NiFe3CaSb12 in R-3, No. 148, temperature: 300 by Boltzmann equation in PET-MAD, on a structure that the potential relaxed and DFT didn't => wave-like tunneling fraction of κL at 300 K from the Boltzmann transport equation with a machine learning potential 5.00 %, fractional four-phonon scattering rate Γ4/Γ_tot of heat-carrying phonons at 300 K from the Boltzmann transport equation (BTE) using an ML interatomic potential 8.0 %, phonon mean free path at 50% cumulative lattice thermal conductivity at 300 K (BTE, machine-learning potential) 60.2 nm, lattice thermal conductivity κa at 300 K (Boltzmann transport, ML potential) 3.87 W/mK, lattice thermal conductivity along the b axis at 300 K from the Boltzmann transport equation with a machine-learning potential 3.87 W/mK, κL along c at 300 K (MLIP-BTE) 5.00 W/mK